DFT results

With DFT-r2SCAN, we obtain for NbNi12Ga3 [P4/mmm] a mean Bader effective charge QB of Nb of 1.28 e, a mean Bader effective charge QB of Ni of -0.22 e and a mean Bader effective charge QB of Ga of 0.45 e.
With DFT-r2SCAN, we obtain for MnIrPd6 [Fm-3m] a mean Bader effective charge QB of Mn of 1.01 e, a mean Bader effective charge QB of Ir of -0.14 e and a mean Bader effective charge QB of Pd of -0.14 e.
Calculations on Ca3Cu9Ga2 [Immm] with DFT-r2SCAN yield a mean Bader effective charge QB of Ca of 1.39 e, a mean Bader effective charge QB of Cu of -0.43 e and a mean Bader effective charge QB of Ga of -0.13 e.
Calculations on SrMnCoP2 [I-4m2] with DFT-r2SCAN yield a mean Bader effective charge QB of Sr of 1.44 e, a mean Bader effective charge QB of Mn of 0.77 e, a mean Bader effective charge QB of Co of 0.18 e and a mean Bader effective charge QB of P of -1.19 e.
With r2SCAN+rVV10, we obtain for Pb3Br5Cl [C2/m] a mean Bader effective charge QB of Pb of 1.25 e, a mean Bader effective charge QB of Br of -0.61 e and a mean Bader effective charge QB of Cl of -0.69 e.
Calculations on Co6Si2B [P-62m] with DFT-r2SCAN yield a mean Bader effective charge QB of Co of -0.03 e, a mean Bader effective charge QB of Si of 0.26 e and a mean Bader effective charge QB of B of -0.36 e.
With r2SCAN+rVV10, we obtain for TlHgICl2 [P21/m] a mean Bader effective charge QB of Tl of 0.71 e, a mean Bader effective charge QB of Hg of 0.72 e, a mean Bader effective charge QB of I of -0.26 e and a mean Bader effective charge QB of Cl of -0.58 e.
Calculations on SrPb(OH)2Br2 [Cm] with DFT-r2SCAN yield a mean Bader effective charge QB of Sr of 1.63 e, a mean Bader effective charge QB of Pb of 1.34 e, a mean Bader effective charge QB of O of -1.29 e, a mean Bader effective charge QB of H of 0.57 e and a mean Bader effective charge QB of Br of -0.77 e.
With r2SCAN+U, we obtain for CaV2O4 [P21/c] a mean Bader effective charge QB of Ca of 1.56 e, a mean Bader effective charge QB of V of 1.92 e and a mean Bader effective charge QB of O of -1.35 e.
With DFT-r2SCAN, we obtain for ordered Ba0.5Sr0.5Zn2 [Immm] a mean Bader effective charge QB of Ba of 1.15 e, a mean Bader effective charge QB of Sr of 1.36 e and a mean Bader effective charge QB of Zn of -0.63 e.
With DFT-r2SCAN, we obtain for Ti3NiPt2Ga2Al [Amm2] a mean Bader effective charge QB of Ti of 1.45 e, a mean Bader effective charge QB of Ni of -1.58 e, a mean Bader effective charge QB of Pt of -2.09 e, a mean Bader effective charge QB of Ga of -0.07 e and a mean Bader effective charge QB of Al of 1.57 e.
With DFT-r2SCAN, we obtain for InRh3Te5 [P2/m] a mean Bader effective charge QB of In of 0.62 e, a mean Bader effective charge QB of Rh of -0.33 e and a mean Bader effective charge QB of Te of 0.07 e.
With r2SCAN+rVV10, we obtain for Y6TeSe5 [C2/m] a mean Bader effective charge QB of Y of 1.66 e, a mean Bader effective charge QB of Te of -1.50 e and a mean Bader effective charge QB of Se of -1.69 e.
With DFT-r2SCAN, we obtain for LaPd2Al5 [Immm] a mean Bader effective charge QB of La of 1.50 e, a mean Bader effective charge QB of Pd of -3.49 e and a mean Bader effective charge QB of Al of 1.10 e.
Calculations on Y5Pt2Sb [I4/mcm] with DFT-r2SCAN yield a mean Bader effective charge QB of Y of 1.49 e, a mean Bader effective charge QB of Pt of -2.53 e and a mean Bader effective charge QB of Sb of -2.19 e.
Calculations on ScMgGe [Pnma] with DFT-r2SCAN yield a mean Bader effective charge QB of Sc of 1.43 e, a mean Bader effective charge QB of Mg of 1.49 e and a mean Bader effective charge QB of Ge of -2.91 e.
Calculations on Zr6TiRh5 [Immm] with DFT-r2SCAN yield a mean Bader effective charge QB of Zr of 1.39 e, a mean Bader effective charge QB of Ti of 0.51 e and a mean Bader effective charge QB of Rh of -1.78 e.
With DFT-r2SCAN, we obtain for LaNiRhGaSb [P4/nmm] a mean Bader effective charge QB of La of 1.56 e, a mean Bader effective charge QB of Ni of -0.35 e, a mean Bader effective charge QB of Rh of -1.05 e, a mean Bader effective charge QB of Ga of 0.27 e and a mean Bader effective charge QB of Sb of -0.44 e.
With r2SCAN+rVV10, we obtain for AgSnSe [P21/c] a mean Bader effective charge QB of Ag of 0.05 e, a mean Bader effective charge QB of Sn of 0.68 e and a mean Bader effective charge QB of Se of -0.73 e.
With DFT-r2SCAN, we obtain for Sr3In4Ge2 [C2/m] a mean Bader effective charge QB of Sr of 1.35 e, a mean Bader effective charge QB of In of -0.38 e and a mean Bader effective charge QB of Ge of -1.26 e.
With DFT-r2SCAN, we obtain for Pd4AgTe [P21/m] a mean Bader effective charge QB of Pd of -0.12 e, a mean Bader effective charge QB of Ag of 0.14 e and a mean Bader effective charge QB of Te of 0.35 e.
Calculations on WFe2Pt [I-4m2] with DFT-r2SCAN yield a mean Bader effective charge QB of W of 0.73 e, a mean Bader effective charge QB of Fe of 0.26 e and a mean Bader effective charge QB of Pt of -1.26 e.
Calculations on AgCrO4 [C2/m] with r2SCAN+rVV10 yield a mean Bader effective charge QB of Ag of 1.16 e, a mean Bader effective charge QB of Cr of 2.16 e and a mean Bader effective charge QB of O of -0.83 e.
With DFT-r2SCAN, we obtain for Fe2P-type Pd2Si a mean Bader effective charge QB of Pd of -0.39 e and a mean Bader effective charge QB of Si of 0.77 e.
With DFT-r2SCAN, we obtain for ScHfCu2Sn2 [P3m1] a mean Bader effective charge QB of Sc of 1.48 e, a mean Bader effective charge QB of Hf of 1.34 e, a mean Bader effective charge QB of Cu of -0.63 e and a mean Bader effective charge QB of Sn of -0.78 e.
Calculations on Rh7Te [Fm-3m] with DFT-r2SCAN yield a mean Bader effective charge QB of Rh of -0.08 e and a mean Bader effective charge QB of Te of 0.57 e.
With DFT-r2SCAN, we obtain for Hf2Ir3Al9 [Cmcm] a mean Bader effective charge QB of Hf of 1.39 e, a mean Bader effective charge QB of Ir of -5.39 e and a mean Bader effective charge QB of Al of 1.49 e.
Calculations on LiCuP4O12 [Cc] with DFT-r2SCAN yield a mean Bader effective charge QB of Li of 0.93 e, a mean Bader effective charge QB of Cu of 1.47 e, a mean Bader effective charge QB of P of 3.87 e and a mean Bader effective charge QB of O of -1.49 e.
With DFT-r2SCAN, we obtain for SrAlGeH [P3m1] a mean Bader effective charge QB of Sr of 1.43 e, a mean Bader effective charge QB of Al of 1.82 e, a mean Bader effective charge QB of Ge of -2.39 e and a mean Bader effective charge QB of H of -0.86 e.
Calculations on Sr4AgIn [P21/m] with DFT-r2SCAN yield a mean Bader effective charge QB of Sr of 1.14 e, a mean Bader effective charge QB of Ag of -1.96 e and a mean Bader effective charge QB of In of -2.59 e.
Calculations on Sc2ZrGaN [P4/mmm] with DFT-r2SCAN yield a mean Bader effective charge QB of Sc of 1.45 e, a mean Bader effective charge QB of Zr of 1.27 e, a mean Bader effective charge QB of Ga of -2.09 e and a mean Bader effective charge QB of N of -2.09 e.
With DFT-r2SCAN, we obtain for ScHf2Ni9 [P4/mmm] a mean Bader effective charge QB of Sc of 1.51 e, a mean Bader effective charge QB of Hf of 1.59 e and a mean Bader effective charge QB of Ni of -0.52 e.